First-principles data

r2SCAN+rVV10 predicts that a surface Ti atom (bonded to 8 Si, and to Br and Ti of the adsorbate; level with the adsorbate-free surface's top heavy atom; one of 2 alike) beside intact adsorbed TiBr4 on TiSi2(001) (Strukturbericht C54, clean surface) (0.64 nm⁻² coverage) (remark: the thin slab distorts; the surface is metastable, as it has a lower form; partly dissociated, with a bond stretched by over 18%) has a shortest Ti-Si bond distance of 2.58 Å, a maximum Ti–Si bond length of 2.85 Å, a length of the Ti-Br bond to the adsorbed species of 2.58 Å and a d(Ti–Ti) to the adsorbate of 3.10 Å.